{"compound": "bare RuAl(110) surface", "system": "surface Ru atom (bonded to 6 Al and 4 Ru, and to 2 C of the adsorbate; 0.2 Å above the adsorbate-free surface's top heavy atom) beside intact adsorbed W(CO)6, adsorption density 1.00 nm⁻²", "method": "r2SCAN+rVV10", "remark": "at best metastable, as a reacted form is lower", "minimum Ru–Al bond length [Å]": 2.60, "largest bonded Ru–Al distance [Å]": 2.78, "smallest bond length d(Ru–Ru) [Å]": 2.93, "length of the longest ruthenium–ruthenium bond [Å]": 3.14, "minimum Ru–C bond distance to the adsorbed species [Å]": 2.01, "maximum Ru–C bond distance to the adsorbate [Å]": 2.30}